An O atom (neighbours Ga at 1.92 Å (which has 3 O), Zn at 2.09 Å (4 O), In at 2.22 Å (4 O), In at 2.25 Å (5 O); 2.49 Å from the defect) at an O vacancy holding one H (charge +1; as H on metal; the missing O was bonded to 2 In and 1 Ga; nearest metals Ga at 1.7 Å, In at 2.0 Å, In at 2.4 Å, Ga at 3.3 Å and Zn at 3.8 Å) in a-InGaZnO4 at a low density of 4.75 g/cm³ was studied in LAK ΔSCF on r2SCAN geometries (remark: not checked against measurements; a learned potential made the glass; without the cell's charged background, about 0.2 eV higher per unit of positive charge), where its core-level O 1s binding-energy shift (relative to its element's mean in the defect-free film) equals 0.58 eV.